Q: What does r2SCAN+rVV10 give for KICl2 (space group P2_1/c)?
A: The mean Bader charge (K) is 0.87 e, the mean Bader charge (I) is 0.29 e and the mean Bader charge (Cl) is -0.58 e.

Q: What does DFT-r2SCAN give for IrLa3C4 (space group C2/m)?
A: The mean Bader charge (La) is 1.51 e, the mean Bader charge (Ir) is -0.67 e and the mean Bader charge (C) is -0.97 e.

Task: estimate the r2SCAN+rVV10 result for RbCsSiSeS2 (space group C2/m).
Answer: mean Bader charge (Cs) 0.81 e, mean Bader charge (Rb) 0.82 e, mean Bader charge (Si) 2.56 e, mean Bader charge (Se) -1.32 e and mean Bader charge (S) -1.44 e

Q: What does DFT-r2SCAN give for Cs3O(NO2) (space group I4cm)?
A: The mean Bader charge (Cs) is 0.80 e, the mean Bader charge (N) is 0.43 e and the mean Bader charge (O) is -0.95 e.

Task: estimate the DFT-r2SCAN result for TaNiIrGa (space group I-4m2).
Answer: mean Bader charge (Ta) 1.43 e, mean Bader charge (Ni) -0.21 e, mean Bader charge (Ir) -1.52 e and mean Bader charge (Ga) 0.30 e

Task: estimate the DFT-r2SCAN result for AlPd4MgSc2 (space group R-3m).
Answer: mean Bader charge (Sc) 1.64 e, mean Bader charge (Mg) 1.56 e, mean Bader charge (Pd) -1.53 e and mean Bader charge (Al) 1.29 e

Q: What does DFT-r2SCAN give for KMg6P7O24 (space group P2_1/m)?
A: The mean Bader charge (K) is 0.89 e, the mean Bader charge (Mg) is 1.79 e, the mean Bader charge (P) is 3.89 e and the mean Bader charge (O) is -1.62 e.

Q: What does DFT-r2SCAN give for NbBa2F8 (space group Cm)?
A: The mean Bader charge (Ba) is 1.74 e, the mean Bader charge (Nb) is 2.73 e and the mean Bader charge (F) is -0.78 e.

Q: What does DFT-r2SCAN give for GaRu2MgSc4 (space group R-3m)?
A: The mean Bader charge (Sc) is 1.42 e, the mean Bader charge (Mg) is 1.37 e, the mean Bader charge (Ru) is -2.89 e and the mean Bader charge (Ga) is -1.28 e.

Task: estimate the DFT-r2SCAN result for ordered BaZn2In0.5Ga1.5 (space group P-4m2).
Answer: mean Bader charge (Ba) 1.21 e, mean Bader charge (Zn) -0.24 e, mean Bader charge (In) -0.15 e and mean Bader charge (Ga) -0.43 e

Q: What does DFT-r2SCAN give for Ga2Mg5Ca (space group Immm)?
A: The mean Bader charge (Ca) is 1.39 e, the mean Bader charge (Mg) is 1.12 e and the mean Bader charge (Ga) is -3.50 e.

Q: What does r2SCAN+rVV10 give for AcBa2NaTe4 (space group P2/m)?
A: The mean Bader charge (Na) is 0.86 e, the mean Bader charge (Ba) is 1.40 e, the mean Bader charge (Ac) is 1.92 e and the mean Bader charge (Te) is -1.40 e.

Q: What does DFT-r2SCAN give for Nb5Ta2 (space group R-3m)?
A: The mean Bader charge (Ta) is -0.15 e and the mean Bader charge (Nb) is 0.06 e.

Q: What does r2SCAN+rVV10 give for C8H7N3O2 (space group P-1)?
A: The mean Bader charge (C) is 0.58 e, the mean Bader charge (H) is 0.10 e, the mean Bader charge (O) is -1.19 e and the mean Bader charge (N) is -0.98 e.

Task: estimate the r2SCAN+rVV10 result for C8H10CoN4O6S2 (space group P-1).
Answer: mean Bader charge (Co) 1.37 e, mean Bader charge (C) 0.84 e, mean Bader charge (O) -1.27 e, mean Bader charge (N) -1.35 e, mean Bader charge (H) 0.50 e and mean Bader charge (S) 0.00 e

Q: What does DFT-r2SCAN give for Al6Sr4O12Te (space group I-43m)?
A: The mean Bader charge (Sr) is 1.63 e, the mean Bader charge (Al) is 2.57 e, the mean Bader charge (O) is -1.70 e and the mean Bader charge (Te) is -1.50 e.